scandium-doped HfO2 in the polar Pca2_1 phase, Sc on 6.25% of cation sites with compensating V_O on 1.56% of O sites, (111) film at +3% biaxial strain, one quasi-random Hf30Sc2O63 cell, single domain, axis 1 the long one and 3 along the polarization as counted from fluorite by r2SCAN meta-GGA (remark: not checked against measurements) => elastic constant C44 73 GPa, elastic constant C55 -11 GPa, elastic constant C66 81 GPa
a-HfO2 with 6.7 F/nm², reaction Hf* + F* + Al(CH3)3(g) → Hf(CH3)* + AlF(CH3)2(g) at a top Hf atom (originally bonded to 5 F and 1 O), 1.19 nm² cell by r2SCAN+rVV10 (remark: not checked against measurements; one patch of a glass that a learned potential made; the surface is metastable, as it has a lower form) => reaction energy for uptake of the ligand 0.18 eV
isolated neutral Al–Co atom pair, lowest electronic state found, relative to the separate atoms by scalar-relativistic ωB97M-V (remark: not checked against measurements) => V(r = 1 Å) 53.69 eV, V(r = 1.1 Å) 33.08 eV, V(r = 1.2 Å) 20.89 eV, V(r = 1.3 Å) 13.43 eV, V(r = 1.4 Å) 8.278 eV, V(r = 1.5 Å) 4.887 eV
amorphous In-Ga-Zn oxide (In:Ga:Zn = 5:1:3), O atom (bonded to 1 Ga and 2 Zn; 3.74 Å from the defect) at interstitial H (charge -1; as a hydroxyl; nearest metals Zn at 2.4 Å, Ga at 2.5 Å, In at 2.6 Å, In at 2.7 Å and In at 2.8 Å) by r2SCAN meta-GGA (remark: not checked against measurements; a learned potential made the glass; metals trap two of the electrons, and in HSE06 such forms are almost never as stable as charge +1; without the cell's charged background, about 0.2 eV higher per unit of positive charge; with the core hole its sign may differ) => initial-state O 1s core-level binding energy shift relative to the O average in the defect-free film 0.11 eV, initial-state ΔBE(O 1s) vs. the same atom without the defect 0.12 eV
the aqueous equilibrium [Sn(C3H4N2)(H2O)3]²⁺ ⇌ [Sn(C3H4N2)(OH)(H2O)]⁺ + H2O + H⁺, ligand, in any protonation state: imidazole by ωB97M-V/C-PCM//B3LYP-D4 with no outer waters and a literature proton hydration energy (remark: the same calculation in ωB97M-V/SMD missed its lab check) => −log Ka at 25 °C -4.4
the gas-phase dissociative ionization e⁻ + Cu(dmap)2 → Cu(dmap) + dmap⁺ (rearranged) + 2 e⁻, dmap: 1-dimethylamino-2-propoxo by B2GP-PLYP-D3(BJ)//ωB97X-D3(BJ) (remark: not checked against measurements) => Eth (thermochemical, 0 K) 7.97 eV
atomic N adsorbed on Ni(111) by RPBE//rev-vdW-DF2 (remark: the same calculation in rev-vdW-DF2 missed its lab check) => reaction energy of formation from gaseous NH3 and gaseous H2 1.01 eV
isolated system of two neutral palladium atoms, lowest electronic state found, spin-unrestricted by scalar-relativistic ωB97M-V (remark: unlike r2SCAN's) => number of spin-up minus spin-down electrons with the atoms 0.7 Å apart 2, number of spin-up minus spin-down electrons with the atoms 0.8 Å apart 2, number of spin-up minus spin-down electrons with the atoms 1.4 Å apart 0.00
amorphous SiO2 with 4.1 OH per nm², etch step (*O)2SiF2 + CH3F(g) → (*O)SiF3 + *OCH3 (CH3F breaking the Si-O back bond; once the site has reacted with 1 HF), at the Si that starts bonded to F at 1.57, F at 1.58, O at 1.60 and O at 1.61 Å, whose 1.61 Å bond breaks, 1.45 nm² cell by transition-state theory on r2SCAN+rVV10 (remark: this method missed its lab check on barriers; one patch of a glass that a learned potential made; one site of one small amorphous model; the surface is metastable, as it has a lower form) => log base 10 of the number of barrier crossings per second per open site from the gas at 25 °C and 1 Torr -30.5, log base 10 of the number of barrier crossings per second per open site from the gas at 250 °C and 1 Torr -16.7, log base 10 of the number of barrier crossings per second per open site from the gas at 600 °C and 1 Torr -9.1, common logarithm of the rate coefficient in s⁻¹ for crossing the barrier from the adsorbed state at 25 °C -26.6, common logarithm of the rate coefficient in s⁻¹ for crossing the barrier from the adsorbed state at 250 °C -10.4, common logarithm of the rate coefficient in s⁻¹ for crossing the barrier from the adsorbed state at 600 °C -1.6
dissociation of adsorbed Al(CH3CH(CH2)CH3)F2 into adsorbed Al(CH3CH(CH2)CH3)F and F on Al/Ir-terminated IrAl(110) by harmonic transition-state theory on RPBE//rev-vdW-DF2 => log10 kf(200 °C) in s⁻¹ 6.4, log10 kf(300 °C) in s⁻¹ 7.6, log10 kf(400 °C) in s⁻¹ 8.5, lg(k_rev/s⁻¹) at 300 °C, site-normalised, unit coverages 12.0, log10 of the reactive uptake coefficient per gas-surface collision at T = 300 °C -1.0
rhombohedral indium gallium zinc oxide in R3m, substitutional P on the Ga site by HSE06 + a hydrogenic model with r2SCAN's band mass (remark: the host's gap may be too narrow) => (+2/+1) CTL above the VBM 2.93 eV, (+2/+1) CTL below the CBM 0.11 eV, (+1/0) CTL above the VBM 3.01 eV, (+1/0) CTL below the CBM 0.03 eV
amorphous In-Zn oxide (In:Zn = 1:5), H atom (neighbours Zn at 1.58 Å (which has 3 O), Zn at 1.90 Å (4 O); nearest O at 2.49 and 2.51 Å) at interstitial H (charge -1; as H on metal; nearest metals Zn at 1.6 Å, Zn at 1.9 Å, Zn at 2.4 Å, Zn at 2.4 Å and Zn at 2.9 Å) by r2SCAN meta-GGA (remark: such values missed their lab check, which had only other elements; a learned potential made the glass; usually not the lowest form at this charge) => C_Q(²H) 0.065 MHz, quadrupolar asymmetry parameter ηQ 0.19
clean Ru(0001), surface Ru atom (bonded to 9 Ru, and to Hf of the adsorbate; level with the adsorbate-free surface's top heavy atom; one of 2 alike) beside reacted HfCp2Cl2 (split into C10H10ClHf (on Ru) and Cl (on Ru)), coverage 0.99 per nm² by RPBE ΔSCF on r2SCAN+rVV10 geometries (remark: its lab check passed, but had no case like this; other products may be lower) => Ru 3d5/2 XPS peak position on a Fermi-referenced binding-energy scale calibrated with one measured line 279.54 eV, ΔBE(Ru 3d5/2) vs. the substrate peak -0.46 eV
the gas-phase reaction Si(CH3)3(OC(CH3)(CHC(CH3)(O))) → Si(CH2)(CH3)(OC(CH3)(CHC(CH3)(O))) + CH4 by optB88-vdW//PBE0-D3(BJ) (remark: the same calculation in ωB97M-V missed its lab check on main-group barriers) => enthalpy barrier at 298 K for one step 282.5 kJ/mol
the reaction SiHBr* → SiH* + Br* on Si-terminated NbSi2(10-12) by rev-vdW-DF2 (remark: not checked against measurements) => ΔE_rxn (species adsorbed separately) -0.63 eV
Si4O5N2 in the amorphous state, reaction Si-O + NH3 → Si-NH2 + H-O of one molecule with one Si-O bond, at one 1.67 Å bond picked for a low transition state and for a low product, with the attacked Si bonded to 3 O and 1 N, and the leaving O to 2 Si at an angle of 91° to the bond by PBE0-D3(BJ) on r2SCAN+rVV10 geometries (remark: the same calculation in r2SCAN+rVV10 missed its lab check on reaction energies; a learned potential made the glass; other bonds change too) => energy change on reaction, starting from the free gas and the gas-free glass (negative when favoured) -0.76 eV
tetragonal LaPdGa6 in P4/mmm, r2SCAN structure by HSE06 hybrid DFT => Sharvin conductance per unit area through the (001) plane 0.257 ×10¹⁵ S/m², Sharvin conductance per unit area through the (100) plane 0.477 ×10¹⁵ S/m², Sharvin conductance per unit area through the (110) plane 0.451 ×10¹⁵ S/m², Sharvin conductance per unit area through the (101) plane 0.444 ×10¹⁵ S/m², Sharvin conductance per unit area through the (111) plane 0.436 ×10¹⁵ S/m²
MFM capacitor at V = 0 (film: Pca21 Hf0.5Zr0.5O2 (111), both electrodes: Ru (0001)), 6 cation planes thick, ordered alloy, hcp Ru strained to fit the film, abrupt single-domain model, polarization counted from cubic fluorite, polarized from bottom to top, with one O vacancy just above cation plane 4 from the bottom (by its place in the cubic fluorite), on a site that is threefold in the bulk, one per 45 Å², neutral cell, planes counted from the interface that the polarization points away from by r2SCAN+rVV10 (remark: not checked against measurements) => cation ⟨q_Bader⟩ in cation layer 1 2.56 e, cation ⟨q_Bader⟩ in cation layer 2 2.67 e, cation ⟨q_Bader⟩ in cation layer 3 2.67 e, cation ⟨q_Bader⟩ in cation layer 4 2.53 e, cation ⟨q_Bader⟩ in cation layer 5 2.63 e, cation ⟨q_Bader⟩ in cation layer 6 2.48 e
transition state in the aqueous cleavage of the As-O bond of As(OH)2-OAs(OH)2 (a cluster model of the native oxide of a III-V compound of As) by HF with H3O⁺, 3 further explicit waters, etchant at 1 mol/L, its parts already together, direct path with no adduct; at this point: As-F forms, As-O breaks and 2 H transfers by B3LYP-D4/C-PCM => As-O bond distance (bond to the leaving group) 1.981 Å, imaginary frequency magnitude 182 cm^-1, arsenic–fluorine separation along the forming bond 2.387 Å, forming bond–leaving group bond angle 169 degrees
gas-phase dissociation CoCp(NH3) → CoCp + NH3 by r2SCAN-D4//ωB97X-D3(BJ) (remark: not checked against measurements) => D_0 1.48 eV
antipolar orthorhombic Pbca Hf0.5Zr0.5O2 with a cerium cation fraction of 6.25%, clamped to the polar phase's (001) plane at +2% biaxial strain, in its own lowest orientation, one quasi-random Hf15Zr15Ce2O64 cell by HSE06 on r2SCAN+rVV10 geometries (remark: not checked against measurements) => highest occupied electronic level measured from that of the polar Pca2_1 film, with energies lined up at the anions -0.11 eV, CBM relative to the polar Pca21 film's CBM, anion-aligned 0.07 eV
amorphous Al2O3 with 7.2 OH per nm², reaction [C6H5N]H* + MoO2Br2 → [C6H5N]MoO2Br* + HBr at a full inhibitor layer of aniline (bound by aniline + OH* → C6H6N* + H2O; 4.5 per nm²), less one molecule per cell,, 1.11 nm² cell, gas at 10 Pa by transition-state theory on optB88-vdW//r2SCAN+rVV10 (remark: not checked against measurements; one patch of a glass that a learned potential made; the slab has a lower form; with estimated vibrations) => log10 of the net rate per site in s⁻¹ at 250 °C, ignoring competing reactions -3.6, log10 of the net rate per site in s⁻¹ at 400 °C, ignoring competing reactions -3.0, log10 of the net rate per site in s⁻¹ at 550 °C, ignoring competing reactions -2.6
gas-phase dissociative ionization e⁻ + InCl2(NEt2) → InCl(NEt2) + Cl⁺ + 2 e⁻ by r2SCAN-D4//ωB97X-D3(BJ) (remark: not checked against measurements) => Eth (thermochemical, 0 K) 16.59 eV
gaseous CuCl(C2Me2), name: (2-butyne)chlorocopper by ωB97M-V//ωB97X-D3(BJ) => C 2p AO contribution to the excess-electron MO (optimized anion) 62 %, Cu 4s AO contribution to the excess-electron MO (optimized anion) 15 %, C 2s AO contribution to the excess-electron MO (optimized anion) 7 %, H 1s AO contribution to the excess-electron MO (optimized anion) 7 %, portion of the geometry-optimised anion's extra-electron orbital falling outside the shells occupied in the free atoms 6 %, r_rms of the extra electron's orbital in the relaxed anion 2.0 Å
α-silicon nitride, substitutional Ga on the Si site, on the 6c site with 4 N neighbours at a mean 1.73 Å, with the pure elements as reservoirs by rev-vdW-DF2 with HSE06 band edges (remark: not checked against measurements) => energy of defect formation with the Fermi level at the gap centre 1.76 eV, favoured charge state with the Fermi energy at the middle of the band gap -1 e
diamond (carbon), substitutional N dopant, charge 0, spin 1/2, about C3v symmetry, nucleus: C with 4 C at 1.53 to 1.54 Å, 3.73 Å from the atom with the most spin, mean of 3 alike by HSE06 hybrid DFT => A_iso(¹³C) 11.8 MHz, ¹³C anisotropic hyperfine parameter b (A∥ = a + 2b) 1.11 MHz, atomic spin population (Voronoi partitioning) 0.009 electrons, s-projected spin magnetization within the atom's PAW sphere 0.002 electrons, p-projected spin magnetization within the atom's PAW sphere 0.004 electrons
gaseous RuOCl3⁺, triplet, cation of: trichlorooxoruthenium by ωB97X-D3(BJ) => zero-point energy 0.210 eV, smallest harmonic wavenumber 118 cm^-1, maximum harmonic vibrational wavenumber 1074 cm^-1
cubic In4AsP3 in P-43m, B at an interstitial site, an ordered alloy by r2SCAN+rVV10 (remark: may be far off, from a poor partition) => Bader charge of the B atom in charge state +3 0.34 e, Bader charge of the B atom in charge state +1 -0.84 e, Bader charge of the B atom in charge state 0 -0.29 e
aqueous complexation reaction [Zn(H2O)6]2+ + CH4N2O = [Zn(CH4N2O)(H2O)5]2+ + H2O, ligand, in any protonation state: urea by PBE0-D3(BJ)/SMD//B3LYP-D4 with 12 explicit outer waters (remark: the same calculation in ωB97M-V/SMD missed its lab check; the method's mean absolute error on like measurements is 2.2 log units) => base-10 logarithm of the binding constant K at 25 °C 0.7
formation of the Ge(OH)2⁺/H⁻ ion pair in electron collisions with free GeH(OH)2 molecules by ωB97M-V//ωB97X-D3(BJ) (remark: not checked against measurements) => Eth (thermochemical, 0 K) 9.96 eV
(0001)-oriented wurtzite Al0.67Sc0.33N between shorted (111)-oriented platinum electrodes, 8 cation planes thick, ordered alloy with zigzag chains of the rarer cation, at -2% biaxial strain, fcc Pt strained to fit the film, abrupt single-domain model by TASK on r2SCAN+rVV10 geometries (remark: not checked against measurements) => out-of-plane electric field in the film (negative when opposite to the polarization) 2.4 MV/cm
an O vacancy near the interface of amorphous HfO2 on amorphous InGaZnO4, 2.4 Å into the amorphous InGaZnO4 from interface 1 by HISS (remark: one site in one model; shallow levels aren't counted; includes a wider rearrangement of the stack; a lower structure may be missing) => thermodynamically stable charge state for all Fermi levels in the gap of amorphous InGaZnO4 2 e